compound	space group	system	functional	remark	result
(10-10) face of AlN with all outermost Al singly NH2-terminated and all outermost N singly H-terminated	-	reaction N-AlH2(NMe3)* + NH3 → N-AlH(NH2)(NMe3)* + H2 (co-reactant's ligand exchange; following N-H* + AlH3(NMe3) → N-AlH2(NMe3)* + H2; the grafted Al is bonded to one N and two NH2 of the surface), lateral cell size 0.93 nm²	rev-vdW-DF2//r2SCAN+rVV10	not checked against measurements	adsorption energy prior to reaction (negative values indicate binding) -0.41 eV; reaction energy ΔE from non-interacting reactants to adsorbed products, desorption not included -0.74 eV
non-crystalline In–Ga–Zn oxide with [In]:[Ga]:[Zn] = 1:2:1	-	In atom (bonded to 5 O at 2.01 to 2.19 Å), undefected host, quenched structure no. 5	HSE06 on r2SCAN geometries	such values missed their lab check, which had only other elements; a learned potential made the glass	C_Q(¹¹⁵In) 253 MHz
β-Ga2O3	C2/m	Au substitutional on Ga, charge +1, spin 1/2, on the Ga site with 6 O at a mean 2.00 Å, about C1 symmetry, nucleus: Ga with 6 O at 1.91 to 2.19 Å, 3.17 Å from the atom with the most spin	DD-PBE0 on HSE06 geometries	the isotropic part lacks core polarization	gallium-69 contact hyperfine constant -21.7 MHz; b(⁶⁹Ga) (axial hf term, A∥ = a + 2b) 0.27 MHz
ZnO	-	Cu substitutional on Zn, defect conc. 1E20/cm3, q = +1, 2 unpaired e⁻, directional avg., excl. free-carrier scattering	HSE06 (partly with r2SCAN force constants) + T-matrix and Boltzmann transport	the same calculation in r2SCAN missed its lab check on dopants that give free carriers; leaves out scattering by the defect's spin or reorientation; the change in the bonds probably reaches beyond the atoms calculated; from a small supercell, whose images affect the defect strongly	κ_lat at 300 K with the defects modeled as pure mass disorder 54.1 W m-1 K-1
rutile TiO2	P42/mnm	Os on Ti's site, net spin 2 μB at charge 0 and 1 μB at charge -1	HSE06 + one-dimensional multiphonon theory	the carrier changes its orbital on the way; depends on the cell's size; from an extrapolated curve; such values missed their lab check badly, and real capture can be far faster	direct MPE electron capture cross section at 300 K (initial charge 0) 1.6e-16 cm²; direct MPE electron capture cross section at 150 K (initial charge 0) 2.4e-16 cm²; direct MPE electron capture cross section at 450 K (initial charge 0) 1.2e-16 cm²; direct multiphonon rate coefficient for electron capture at T = 300 K into the defect with initial charge q = 0 1.9e-09 cm³/s; activation energy of the electron capture cross-section near 300 K, charge state 0 -0.02 eV
clean Cu(111)	-	band of the antisymmetric deformation of CH3 bonded to C (2 modes per cell) at the reacting site after the step EtSH → SEt* + H* (EtSH dissociates at a bond to H), A_cell = 0.9 nm²	PBEsol	not checked against measurements; the product may have lower forms	absolute IR intensity A per cell (E-field perpendicular to the surface) 7.1 km/mol
amorphous phase of Ta3N5	-	reaction Ta-N + H2 → Ta-H + H-N of one molecule with one Ta-N bond, attack at the Ta of one TaN6 unit, on a typical 2.15 Å bond whose leaving N is shared by 4 Ta at 77°, 103° and 163° to it	r2SCAN on r2SCAN+rVV10 geometries	not checked against measurements; a learned potential made the glass; other bonds change too; the search is unsure in glasses with a metal	E(pre-reaction complex) − E(empty glass) − E(free molecule) 1.74 eV
α-cristobalite SiO2(101) with 4.9 single silanols per nm²	-	band of the Si-O stretch of O bonded to Hf and Si (mixed with the Hf-O stretch of O bonded to Hf and Si; one mode per cell) at the reacting site before the step O-HfCl3* + tBuOH → O-HfCl2(OtBu)* + HCl (earlier: HfCl4 binds at O-H and loses Cl as HCl), 1.6 nm² cell	r2SCAN+rVV10	such values missed their lab check in r2SCAN+rVV10	harmonic wavenumber 1030 cm-1; harmonic frequency ω of the deuterated analog (D for H) 1032 cm-1
three-pulse thermal ALD process for Ti5Si3 with TiI4 first, SiHCl3 second and H2 third on Si- and Ti-co-terminated Ti5Si3(0001)	-	doses: 10 Pa for 2 s then 100 Pa for 10 s then 100 Pa for 10 s, with 5 s purges	a mean-field microkinetic model on rev-vdW-DF2 (worse than guessing on published processes)	this model missed its lab check; some by-products' volatility is assumed; etching; that may be false, as this functional puts deposition too far uphill; the amount may depend on the film's assumed reach	net growth per cycle (GPC) of Si at 300 °C -1.9 atoms/nm²; net growth per cycle (GPC) of Ti at 300 °C -3.2 atoms/nm²; net growth per cycle (GPC) of Si at 400 °C -5.6 atoms/nm²; net growth per cycle (GPC) of Ti at 400 °C -9.4 atoms/nm²
hafnon (HfSiO4)	-	Ru substitutional on Si	DD-RSH-CAM	a further charge may be stable; the carriers may be the host's own; a charge may not be stable	max. stable charge state q 3 e
surface reaction SiH3CH3(a) → CH3(a) + SiH3(a) on Si-terminated NbSi2(10-12) with I preadsorbed at 5.2 atoms nm⁻²	-	lateral cell area: 1.53 nm²	harmonic transition-state theory on rev-vdW-DF2	this method missed its lab check on clean surfaces' barriers; the surface itself rearranges; an adsorbed state may be short-lived; the layer rearranges into a higher form than its reference, and a lower one may exist; a lower path, on which other bonds change too, may exist	base-10 logarithm of the forward reaction rate constant in s⁻¹ at 200 °C -9.2; base-10 logarithm of the forward reaction rate constant in s⁻¹ at 300 °C -5.9; base-10 logarithm of the forward reaction rate constant in s⁻¹ at 400 °C -3.6
the gas-phase protolysis WOF4 + (CH3)3CNH2 → WO((CH3)3CNH)F3 + HF	-	-	r2SCAN-D4//ωB97X-D3(BJ)	the same calculation in ωB97M-V missed its lab check on transition metals' reaction enthalpies	ΔH_r(T = 298 K) 31.3 kJ/mol
the gas-phase ligand exchange Mo(N(CH3)2)4 + Al(CH3)3 → Mo(N(CH3)2)3(CH3) + Al(N(CH3)2)(CH3)2	-	-	transition-state theory with Eckart tunneling on PW6B95-D3(BJ)//ωB97X-D3(BJ)	not checked against measurements; overstated, as the saddle lies below the reactants	common logarithm of the high-pressure limiting rate coefficient in cm³ molecule⁻¹ s⁻¹ at 100 °C -14.6; common logarithm of the high-pressure limiting rate coefficient in cm³ molecule⁻¹ s⁻¹ at 200 °C -14.6; common logarithm of the high-pressure limiting rate coefficient in cm³ molecule⁻¹ s⁻¹ at 300 °C -14.6; common logarithm of the high-pressure limiting rate coefficient in cm³ molecule⁻¹ s⁻¹ at 400 °C -14.5
hydroxylated monoclinic ZrO2(-111) surface (4.5 bridging OH/nm²)	-	Ru atom (bonded to 10 C) of intact adsorbed Ru(EtCp)2, at a coverage of 0.75/nm²	HSE06 ΔSCF on r2SCAN+rVV10 geometries	not checked against measurements; less sure for a transition metal in a compound	core-level Ru 3d5/2 binding-energy shift (relative to Ru bonded to 10 C in gaseous Ru(EtCp)2) -0.43 eV
lanthanum interstitial in amorphous Nb2O5	-	total charge +3, E_F halfway between the band edges, sample mean over cells with the metal at each cell's lowest-energy site	PBEsol on r2SCAN geometries	not checked against measurements; a learned potential made the glass; the glass settled further in some cells	E_sol vs. bulk La -8.19 eV; solution energy (atomic La reference) -12.93 eV
single In-for-Si substitution 1.6 Å under the mixed Ni–Si termination of NiSi(010)	-	b < a < c setting	rev-vdW-DF2	metastable, as a structure with a displaced host atom lies lower	z(In) − z(top atoms of clean surface) -1.49 Å; In displacement from the ideal lattice site 0.22 Å; nearest-neighbor In–Ni distance 2.49 Å; nearest-neighbor In–Si distance 2.74 Å; q_Bader(In) 0.51 e; maximum host-atom displacement 0.43 Å
Ni2Si	Pnma	Ti diffusion by exchange with a vacancy, Ni-substitutional, in a pair with V_Ni, axes chosen so that c > a > b	RPBE on r2SCAN geometries	the same calculation in r2SCAN missed its lab check	Q at fixed vacancy concentration 1.29 eV
hexagonal La2O3	P-3m1	Zr substitutional on La complexed with a F substitutional on O, charge +1, spin 1/2, on the O site with 6 La at a mean 2.73 Å, about C1 symmetry, nucleus: F with 5 La at 2.62 to 2.92 Å and 2 O at 2.95 to 3.00 Å, part of the defect, 3.32 Å from the atom with the most spin	r2SCAN on HSE06 geometries	-	local spin population from Voronoi analysis 0.004 electrons
diffusion of the pair of substitutional Ru and a vacancy on Al sites along the Σ3 (112)[1-10] symmetric tilt grain boundary in CsCl-type RhAl	-	-	RPBE	not checked against measurements; the defect's lowest form includes an antisite, and might come apart; not relaxed in its magnetic state	ΔE_seg (reference: same defect in bulk RhAl, negative = segregation favored) -1.00 eV
CH3C(CH3)NCCH3(a) → CH3C(CH3)N(a) + CH3C(a) at the Al-terminated Ni2Al3(10-11) surface	-	-	rev-vdW-DF2	not checked against measurements	Δ_rE for separately adsorbed species -1.46 eV
gas-phase ion-pair formation e⁻ + TiCl3(hfac) → TiCl3⁺ + hfac⁻ + e⁻	-	hfac: hexafluoroacetylacetonato	ωB97M-V//ωB97X-D3(BJ)	not checked against measurements	thermochemical threshold at 0 K 8.69 eV
an extra Ta atom in amorphous Al2O3	-	charge +4, Fermi level at mid-gap, mean over cells' lowest sites	r2SCAN	not checked against measurements; a learned potential made the glass	E_sol vs. bulk Ta 1.75 eV; solution energy (atomic Ta reference) -6.16 eV
Al-substituted InP (F-43m, In-site dopant fraction 6.25%, dopant concentration 1.2×10²¹ cm⁻³)	-	regular array of uncharged dopant atoms, r2SCAN+rVV10-optimized cell of the undoped host, spin-orbit effects omitted	LAK on r2SCAN geometries	not checked against measurements	VBM shift upon doping, with host-core alignment -0.041 eV; spectral weight retained by the valence band edge 97 %; proportion of the VBM wavefunction residing on Al 0.6 %; CBM shift upon doping, with host-core alignment 0.010 eV; Bloch character retained by the conduction band edge 100 %; percentage contribution of aluminum to the conduction band minimum (CBM) 1.7 %
ordered Ga0.125Al0.875N	Cm	Pd interstitial, chemically ordered alloy	r2SCAN	-	nearest-neighbor Pd-N distance (charge state -2) 2.02 Å